Relaxed structures from a DFT study of the recoil ejection of Cl from the surface of initially bare monoclinic HfO2(-111), then modified (added HCl: 3.1 per nm²)

They can include metastable forms, forms that only their symmetry keeps from distorting, and reference structures, such as a clean host or a free molecule. Many lattices were held, and may come from another functional. Learned potentials proposed many of the starting structures, and made any amorphous part.

A slab (4 Cl, 4 H, 36 Hf and 72 O atoms), relaxed in PBEsol with the first 36 atoms held:
116
Lattice="11.8704 0 0 -4.9449 11.0328 0 0 0 24.1" pbc="T T F"
O 7.925 3.174 2
O 2.319 6.852 2
O -3.286 10.529 2
O 10.59 0.415 2.448
O 4.985 4.093 2.448
O -0.62 7.771 2.448
O 4.385 0.5 2.553
O -1.22 4.177 2.553
O 5.045 7.855 2.553
O 8.164 0.628 2.949
Hf 9.442 2.306 2.904
O 2.559 4.306 2.949
Hf 3.837 5.984 2.904
O -3.046 7.983 2.949
Hf -1.768 9.662 2.904
O 1.771 1.988 3.136
O 8.036 5.665 3.136
O 2.431 9.343 3.136
Hf 3.791 2.556 3.16
Hf -1.815 6.234 3.16
Hf 4.451 9.911 3.16
Hf 6.25 0.095 3.445
Hf 0.579 0.316 3.425
Hf 0.645 3.773 3.445
Hf 6.844 3.994 3.425
Hf 6.91 7.45 3.445
Hf 1.239 7.671 3.425
O 5.826 2.099 3.943
O 0.221 5.776 3.943
O 6.486 9.454 3.943
O -0.571 2.208 4.154
O 5.695 5.886 4.154
O 0.089 9.564 4.154
O 8.513 3.061 4.492
O 2.908 6.738 4.492
O -2.697 10.416 4.492
O 3.738 2.919 5.122
O -1.881 6.576 5.128
O 4.403 10.269 5.105
O 6.631 0.176 5.482
O 1.04 3.855 5.501
O 7.306 7.519 5.49
O 0.244 0.291 5.733
O 6.499 3.957 5.715
O 0.89 7.624 5.719
Hf 5.488 2.019 6.018
Hf -0.146 5.714 6.036
Hf 6.167 9.37 6.002
O 4.204 0.423 6.147
O 4.879 7.785 6.147
O -1.398 4.101 6.179
Hf 0.361 9.61 6.247
Hf -0.276 2.284 6.284
Hf 5.985 5.938 6.261
Hf 2.933 7.206 6.448
Hf 8.523 3.517 6.464
Hf -2.685 10.875 6.464
O 9.668 1.682 6.571
O 4.056 5.364 6.561
O -1.564 9.043 6.556
Hf 8.368 0.12 6.696
Hf 2.815 3.776 6.763
Hf -2.815 7.454 6.78
O 2.42 9.2 7.004
O 1.782 1.87 7.079
O 8.016 5.509 7.066
O 7.247 1.934 7.238
O 1.635 5.595 7.247
O -3.98 9.269 7.242
O 5.098 10.174 7.548
O 4.482 2.803 7.587
O -1.126 6.553 7.623
O 0.454 10.166 8.243
O -0.18 2.837 8.305
O 6.003 6.454 8.283
O 3.289 7.292 8.531
O -2.371 10.933 8.546
O 8.87 3.582 8.571
O 8.015 0.027 8.79
O 2.632 3.815 8.946
O -3.248 7.374 8.873
Hf 2.133 9.119 9.138
O 0.171 0.167 9.166
Hf 1.46 1.705 9.184
Hf 7.72 5.402 9.192
O 6.452 3.798 9.275
Hf 1.895 5.748 9.303
O 0.874 7.524 9.285
Hf 7.682 2.022 9.389
Hf -3.591 9.402 9.387
Hf 5.145 10.613 9.464
Hf 4.591 3.014 9.619
Hf -1.132 6.943 9.697
O 5.773 1.371 9.822
Hf -1.304 3.521 9.836
O 0.105 5.105 9.808
Hf 5.004 7.338 9.767
O 6.352 8.867 9.84
Hf -0.631 10.784 9.78
O 9.703 1.525 9.903
O -1.586 8.954 9.881
O 3.288 1.567 10.16
O -2.343 5.362 10.163
O 3.899 9.098 10.211
O 3.495 6.069 10.654
O 0.353 2.54 10.799
O 6.456 6.18 10.781
O 0.936 9.787 10.786
H 0.619 9.01 11.345
H 3.747 5.403 11.362
H 6.234 5.498 11.462
H 0.381 2.016 11.623
Cl 8.263 3.155 11.599
Cl -3.318 10.491 11.636
Cl 4.687 3.806 11.992
Cl -0.381 7.256 12.058

A slab (4 Cl, 4 H, 36 Hf and 72 O atoms), relaxed in RPBE with the first 36 atoms held:
116
Lattice="11.8704 0 0 -4.9449 11.0328 0 0 0 24.1" pbc="T T F"
O 7.925 3.174 2
O 2.319 6.852 2
O -3.286 10.529 2
O 10.59 0.415 2.448
O 4.985 4.093 2.448
O -0.62 7.771 2.448
O 4.385 0.5 2.553
O -1.22 4.177 2.553
O 5.045 7.855 2.553
O 8.164 0.628 2.949
Hf 9.442 2.306 2.904
O 2.559 4.306 2.949
Hf 3.837 5.984 2.904
O -3.046 7.983 2.949
Hf -1.768 9.662 2.904
O 1.771 1.988 3.136
O 8.036 5.665 3.136
O 2.431 9.343 3.136
Hf 3.791 2.556 3.16
Hf -1.815 6.234 3.16
Hf 4.451 9.911 3.16
Hf 6.25 0.095 3.445
Hf 0.579 0.316 3.425
Hf 0.645 3.773 3.445
Hf 6.844 3.994 3.425
Hf 6.91 7.45 3.445
Hf 1.239 7.671 3.425
O 5.826 2.099 3.943
O 0.221 5.776 3.943
O 6.486 9.454 3.943
O -0.571 2.208 4.154
O 5.695 5.886 4.154
O 0.089 9.564 4.154
O 8.513 3.061 4.492
O 2.908 6.738 4.492
O -2.697 10.416 4.492
O 4.392 10.263 5.15
O 3.728 2.91 5.169
O -1.89 6.571 5.181
O 6.642 0.172 5.522
O 1.05 3.854 5.547
O 7.315 7.512 5.534
O 0.248 0.288 5.793
O 6.505 3.96 5.775
O 0.895 7.621 5.775
Hf 5.486 2.025 6.086
Hf -0.16 5.726 6.11
Hf 6.169 9.378 6.063
O 4.204 0.415 6.232
O 4.877 7.78 6.23
Hf -0.266 2.289 6.344
O -1.404 4.095 6.258
Hf 5.996 5.944 6.332
Hf 0.373 9.612 6.306
Hf 8.518 3.489 6.528
Hf 2.933 7.18 6.502
Hf -2.688 10.837 6.533
O 9.671 1.674 6.624
O 4.053 5.351 6.602
O -1.559 9.025 6.601
Hf 8.372 0.105 6.788
Hf 2.826 3.751 6.845
Hf -2.805 7.431 6.891
O 2.429 9.184 7.109
O 1.778 1.853 7.182
O 8.015 5.495 7.189
O 7.233 1.921 7.333
O -3.993 9.244 7.349
O 1.619 5.581 7.369
O 4.496 2.791 7.714
O 5.124 10.182 7.666
O -1.115 6.538 7.756
O -0.198 2.82 8.425
O 5.964 6.389 8.422
O 0.436 10.103 8.363
O 8.856 3.55 8.718
O 3.276 7.266 8.654
O -2.367 10.897 8.668
O 8.023 0.023 8.928
O 2.632 3.79 9.093
O -3.223 7.366 9.051
Hf 1.467 1.71 9.315
Hf 7.717 5.389 9.345
Hf 2.138 9.097 9.28
O 0.189 0.163 9.402
O 6.436 3.793 9.533
Hf 1.886 5.731 9.456
Hf 7.683 2.01 9.612
O 0.863 7.517 9.554
Hf -3.592 9.393 9.621
Hf 5.142 10.589 9.625
Hf 4.565 2.997 9.827
Hf 4.992 7.302 9.938
O 6.327 8.825 9.94
Hf -0.614 10.763 9.927
O 5.753 1.347 9.969
Hf -1.288 3.486 10.003
O 0.099 5.084 9.998
Hf -1.147 6.92 9.967
O 9.719 1.506 10.128
O -1.587 8.962 10.176
O 3.25 1.511 10.377
O -2.379 5.306 10.4
O 3.882 9.076 10.41
O 3.451 6.065 10.871
O 0.391 2.546 11.003
O 6.487 6.21 10.994
O 1.003 9.851 10.994
H 3.652 5.428 11.609
H 0.75 9.13 11.616
H 6.33 5.585 11.729
H 0.365 1.974 11.792
Cl 8.131 2.947 11.94
Cl -3.583 10.214 12.005
Cl 4.527 3.717 12.249
Cl -0.525 7.124 12.379
